| formula | space group | case | functional | result |
|---|---|---|---|---|
| hafnium nickel tin half-Heusler | - | In dopant on a Sn site, substitution level 1/8 | DFT (LDA) | energy of substitution 1.22 eV |
| (010)-oriented NiPtW surface | Imm2 | 5.6 Å slab | DFT-PBEsol | electronic density of states near the Fermi level (within about 0.2 eV) 1.436 states/eV per atom |